When a disordered solid solution of PbTe1−xSex (x = 0.257) (space group #225) is calculated with r²SCAN+rVV10, the atomic volume is 33 Å³/atom. We ran DFT (r2SCAN) on the (0 0 1) facet of ZnC2O4 (space group #14) (O termination above O and C, from the bulk band edges) and found that its E_vac − E_CBM is 4.1 eV.